First-principles data

1. hydroxylated wurtzite ZnO(0001) (5.6 bridging OH/nm²), surface O atom (bonded to Mo of the adsorbate; 0.6 Å above the adsorbate-free surface's top heavy atom) beside intact adsorbed MoF6, adsorbed at an areal density of 0.92/nm²: r²SCAN+rVV10 (remark: the slab has an unscreened polarization field; partly dissociated, with a bond stretched by over 18%; a bond of the surface opens) bond length O-Mo (to the adsorbate) 1.71 Å